{"compound": "Al(CH3)/Mo(111)", "system": "cell cross-section 1.2 nm^2", "method": "RPBE//rev-vdW-DF2", "remark": "not checked against measurements", "average formation energy per adsorbate at a coverage of 0.8 nm⁻², relative to bulk Al and gas-phase CH4 and H2 [eV]": -0.68, "average formation energy per adsorbate at a coverage of 2.5 nm⁻², relative to bulk Al and gas-phase CH4 and H2 [eV]": -0.74, "average formation energy per adsorbate at a coverage of 4.2 nm⁻², relative to bulk Al and gas-phase CH4 and H2 [eV]": -0.67, "average formation energy per adsorbate at a coverage of 5.8 nm⁻², relative to bulk Al and gas-phase CH4 and H2 [eV]": -0.53, "average formation energy per adsorbate at a coverage of 6.7 nm⁻², relative to bulk Al and gas-phase CH4 and H2 [eV]": -0.54, "average formation energy per adsorbate at a coverage of 8.3 nm⁻², relative to bulk Al and gas-phase CH4 and H2 [eV]": -0.33}